Compound	Functional	Remark	Result
β-TeO3(01-12) covered by CsCl-type TlCl(110)	r2SCAN+rVV10 with HSE06 band edges	-	valence band lineup (TlCl measured from TeO3) 3.04 eV; conduction band lineup (TlCl measured from TeO3) 2.16 eV
cubic AlAs(110) covered by anti-bixbyite Mg3P2(110)	r2SCAN+rVV10 with HSE06 band edges	-	valence band lineup (Mg3P2 measured from AlAs) -0.859 eV; conduction band lineup (Mg3P2 measured from AlAs) -0.608 eV
hexagonal WSe2(0001) covered by orthorhombic SrBi2Ta2O9(110)	r2SCAN+rVV10 with HSE06 band edges	-	valence band lineup (SrBi2Ta2O9 measured from WSe2) -1.90 eV; conduction band lineup (SrBi2Ta2O9 measured from WSe2) 0.425 eV
hexagonal MnTe(10-10) covered by cubic SrTe(100)	r2SCAN+rVV10 with HSE06 band edges	-	valence band lineup (SrTe measured from MnTe) 0.482 eV; conduction band lineup (SrTe measured from MnTe) 1.61 eV
tetragonal Ba2HfS4(001) covered by orthorhombic SrCaSn(100)	r2SCAN+rVV10 with HSE06 band edges	-	valence band lineup (SrCaSn measured from Ba2HfS4) 2.41 eV; conduction band lineup (SrCaSn measured from Ba2HfS4) 1.41 eV
I-42d MgGeP2(001) on F-43m CdS(100)	r2SCAN+rVV10 with HSE06 band edges	-	valence band lineup (MgGeP2 measured from CdS) 0.433 eV; conduction band lineup (MgGeP2 measured from CdS) 0.408 eV
half-Heusler LiAlGe(110) covered by cubic SrS(100), fit 2	r2SCAN+rVV10 with HSE06 band edges	-	valence band lineup (SrS measured from LiAlGe) -2.59 eV; conduction band lineup (SrS measured from LiAlGe) 0.505 eV
cubic Cs2TeCl6(110) covered by orthorhombic ScAlO3(001)	r2SCAN+rVV10 with HSE06 band edges	-	valence band lineup (ScAlO3 measured from Cs2TeCl6) 0.102 eV; conduction band lineup (ScAlO3 measured from Cs2TeCl6) 3.45 eV
Pnma NdGaO3(001) on I-42d CuGaSe2(110)	r2SCAN+rVV10 with HSE06 band edges	4f levels left out	valence band lineup (NdGaO3 measured from CuGaSe2) -3.13 eV; conduction band lineup (NdGaO3 measured from CuGaSe2) 1.18 eV
cubic BaSnO3(110) covered by tetragonal XeIF7(112)	r2SCAN+rVV10 with HSE06 band edges	-	valence band lineup (XeIF7 measured from BaSnO3) -1.16 eV; conduction band lineup (XeIF7 measured from BaSnO3) 0.952 eV
cubic GaSb(110) covered by rhombohedral NaInSe2(10-14)	r2SCAN+rVV10 with HSE06 band edges	-	valence band lineup (NaInSe2 measured from GaSb) -1.94 eV; conduction band lineup (NaInSe2 measured from GaSb) -0.770 eV
cubic SiC2N4(111) covered by orthorhombic SiS2(100)	r2SCAN+rVV10 with HSE06 band edges	-	valence band lineup (SiS2 measured from SiC2N4) 0.600 eV; conduction band lineup (SiS2 measured from SiC2N4) -1.09 eV